crystal & space group & system & method & result \\
\hline
FeCo2PdN & P4/mmm & +1.12% shear strain between [110] and [001] & PBEsol & density of states within about 0.2 eV of the Fermi level 0.914 states/eV per atom; spin polarisation near the Fermi level -60.78 %; largest spin moment on one atom 2.507 μB; energy relative to the unstrained cell 0.380 meV/atom; shear stress 1.015 GPa \\
Al2ScPd2 & C2/m & on the lattice of Mg2ScPd2 & LDA & density of states within about 0.2 eV of the Fermi level 0.333 states/eV per atom \\
CsRb2Au3Sb2 & R-3m & - & PBEsol & bulk modulus 20 GPa \\
CsRbK2Cd4As4 & C2/m & +1.2% uniaxial strain along [001] & LC-ωPBE & calculated smallest direct gap 5.305 eV \\